Calculated properties

O vacancy near the SiO2/Si0.75Ge0.25(110) interface, Si0.75Ge0.25 coherently strained to Si, 0.3 Å deep in the a-SiO2 layer measured from interface 1, bonded to 2 Si
functional: HSE06
remark: one site in one model; one charge is only metastable; includes a wider rearrangement of the stack; this method missed its lab check
vertical level above valence band of Si0.75Ge0.25 (charge -1 to -2): 1.25 eV
relaxation energy after the vertical transition (charge -1 to -2): 0.28 eV
vertical level above valence band of Si0.75Ge0.25 (charge -2 to -1): 0.57 eV
relaxation energy after the vertical transition (charge -2 to -1): 0.39 eV
mass-weighted displacement ΔQ between the charge states (-1/-2): 3.0 amu^½ Å